* Na2MgSiSe4 (space group I-42m): N12 static dielectric constant 11.9
* Rb₃AgF₄ (rubidium silver fluoride) (space group Immm, no. 71): r²SCAN static dielectric constant 6.4
* YLu₃S₈ (yttrium lutetium sulfide) (space group P1, no. 1): PBEsol static dielectric constant 12.2
* K₂Cs₂OI₂ (space group I4/mmm, no. 139): PBEsol static dielectric constant 7.0
* CuIrSnS₄ (copper iridium tin sulfide) (space group Imma, no. 74): PBEsol (remark: doubtful) static dielectric constant 14.4
* KLiZnTe₂ (potassium lithium zinc telluride) (space group P3m1, no. 156): LDA+U (remark: doubtful) static dielectric constant 9.7
* LiYS₂ (lithium yttrium sulfide) (space group I4₁/amd, no. 141), biaxially strained by -0.8% in the (001) plane: r²SCAN static dielectric constant 23.2
* NaH3N3C3O3Cl (space group R3m), -2.25% biaxial strain in the (0001) plane, other dimensions held: PBEsol static dielectric constant 4.3